First-principles data

## In at the Mo(110)/α-Al2O3(0001) coincidence interface with Al-terminated α-Al2O3, solute on the most open Mo site, one per 0.77 nm², 11:4 cell match, 7.1° rotation, Al2O3 strain 2.4% and -3.9%
r²SCAN results
remark: not checked against measurements; an idealized interface, with no sites tried inside the Al2O3; the cell's two interfaces act on each other across the thin layer
segregation energy from a substitutional site in bulk Mo (negative if bound): -0.96 eV

## P at the Σ17 (530)[001] STGB in bcc Mo, on the Mo site under the strongest compression, 1 solute/0.87 nm²
r²SCAN results
remark: this method missed its lab check
segregation energy from a substitutional site in bulk Mo (negative if bound): -1.28 eV